crystal	space group	system	functional	remark	result
Na<sub>6</sub>AsBi	P-6m2	-	HSE	-	theoretical minimum direct energy gap 0.269 eV
SnFrTe<sub>3</sub>	P-1	-	PET-MAD-S 1.6 (machine-learned potential)	-	lowest zone-centre optic mode frequency (negative when imaginary) 15.25 cm-1
SnV<sub>3</sub>Ta<sub>2</sub>	P6<sub>3</sub>/mmc	neutral interstitial H atom, 36-site supercell, all Δμ = 0 relative to the elemental phases	HSE	doubtful: it includes the strain energy of another functional's geometry	formation energy -0.9 eV
BiNa<sub>2</sub>Cs	Fm-3m	(110)-oriented surface, 11.5-Å-thick slab	WC	-	theoretical minimum direct energy gap 0.147 eV
MnMoV<sub>2</sub>	Fm-3m	substitutional Ti impurity at the vanadium site, x_Ti = 6.25%	GGA-PBEsol	-	density of states within about 0.4 eV of the Fermi energy 0.656 states/eV per atom
VTi<sub>2</sub>Ge<sub>6</sub>	C222	neutral missing Ge atom (next to 5 Ge, 4 Ti and 1 V), supercell size: 36 atoms	r²SCAN	-	mean radial displacement of the defect's first coordination shell (positive outward) -0.026 Å; largest displacement magnitude among host-lattice atoms 0.279 Å
W<sub>2</sub>S<sub>3</sub>Te	P2/m	-	HSE06+D3	-	average interlayer spacing 6.578 Å
InCdPSe	R3m	-	HSE	-	m<sub>e</sub>* 0.09 m_e